[scalar-relativistic ωB97M-V] an isolated pair of neutral Nb and Os atoms, lowest electronic state found, relative to the separate atoms (remark: not checked against measurements): interaction energy at a separation of 0.35 Å = 10443.4 eV, interaction energy at a separation of 0.4 Å = 7167.5 eV, interaction energy at a separation of 0.45 Å = 5012.4 eV, interaction energy at a separation of 0.5 Å = 3535.3 eV, interaction energy at a separation of 0.6 Å = 1883.3 eV, interaction energy at a separation of 0.7 Å = 1079.9 eV
[transition-state theory with Eckart tunneling on ωB97M-V//ωB97X-D3(BJ)] the gas-phase oxidative addition Ru(CO)3 + NH3 → RuH(NH2)(CO)3 (remark: this method missed its lab check on rates; overstated, as the saddle lies below the reactants; may be far slower at low pressure): log10 k at 100 °C (high-pressure limit, k in cm³ molecule⁻¹ s⁻¹) = -10.8, log10 k at 200 °C (high-pressure limit, k in cm³ molecule⁻¹ s⁻¹) = -11.4, log10 k at 300 °C (high-pressure limit, k in cm³ molecule⁻¹ s⁻¹) = -11.8, log10 k at 400 °C (high-pressure limit, k in cm³ molecule⁻¹ s⁻¹) = -12.1
[CCSD(T)//ωB97X-D3(BJ)] gas-phase dissociative electron attachment e⁻ + SiMe(NEt2) → SiMe + NEt2⁻ (remark: not checked against measurements): reaction threshold energy from thermochemistry at 0 K = 3.31 eV
[RPBE on rescaled r²SCAN geometries] Pt [Fm-3m], interstitial Cl atom (Cl_i), Cl2 partial pressure of 1 bar, provided no compound precipitates (remark: not checked against measurements; run without spin, though r2SCAN would give the crystal moments; the small cell strains the interstitial, raising its energy): base-10 logarithm of the solid solubility of chlorine at 100 °C in atoms per matrix atom = -77.3, base-10 logarithm of the solid solubility of chlorine at 400 °C in atoms per matrix atom = -45.0, base-10 logarithm of the solid solubility of chlorine at 800 °C in atoms per matrix atom = -30.0
[PBEsol ΔSCF on HSE06 geometries] Al2O3 on (001) silicon, O atom (bonded to 4 Al at 1.82 to 2.29 Å; 5.4 Å into the amorphous Al2O3 from the interface) in a stack (remark: atoms' shifts narrowly missed their lab check; one small model of the interface): O 1s core-level shift with respect to the mean binding energy in the a-Al2O3 interior = 0.47 eV, initial-state O 1s core-level shift with respect to the average line position inside the a-Al2O3 = 0.55 eV, screening contribution to the O 1s binding energy shift relative to the average in the amorphous Al2O3 interior = -0.08 eV
[scalar-relativistic r²SCAN] two-atom system of uncharged O and Zn in free space, lowest electronic state located, positive if the negative end points away from Zn: dipole at 1.5 Å internuclear separation = 4.83 D, dipole at 1.6 Å internuclear separation = 5.18 D
[PBE0-D3(BJ)//ωB97X-D3(BJ)] gas-phase dissociative electron attachment e⁻ + AlEt2Cl → AlEtCl + C2H5⁻ (remark: not checked against measurements): reaction threshold energy from thermochemistry at 0 K = 3.48 eV
[RPBE//r²SCAN+rVV10] W(110) at a terrace loading of 8.0 O/nm², etch step *WO + *O → WO2(g) (the W is an adatom, and takes O from the terrace), surface area of 1.13 nm² per cell (remark: not checked against measurements): forward activation energy = 0.34 eV, transition-state energy relative to the adsorbed products = 0.17 eV, Ea,overall (largest rise from any state to a later one, incl. desorption) = 3.85 eV
[r²SCAN+rVV10] perovskite polymorph of SrTiO3, (110) film clamped to the lattice of LaNiO3, space group Imm2, pseudocubic axes a ≤ b (remark: not checked against measurements): cell length a = 3.883 Å, cell length b = 3.883 Å, c lattice parameter = 3.806 Å, V_cell/Z = 57.34 Å^3, average bond angle at the anions bridging octahedra = 169.8 degrees, largest cell-angle deviation Δθ_max from 90° = 2.3 degrees
[rev-vdW-DF2] AlRh(111) surface [Pm-3m], outer planes as cut: Al/Rh/Al/Rh at depths of 0.0/0.9/1.7/2.6 Å (remark: not checked against measurements): vacuum work function = 4.62 eV
[r2SCAN] ZnO [P63mc], Cu interstitial at the (10-10) IDB* inversion domain boundary, charge state +1: Bader charge on Cu at the most stable fault site = 0.59 e, dNN(Cu), lowest-energy fault site = 1.84 Å, Bader charge on Cu in the bulk-like region far from the fault = 0.58 e, Cu nearest-neighbour distance far from the fault plane = 1.798 Å
[r2SCAN] InAs, V_In, charge state -3 (remark: a lower structure may have been missed; this charge state may not be the stable one): vacancy–As distance (4 nearest As atoms) = 2.26 Å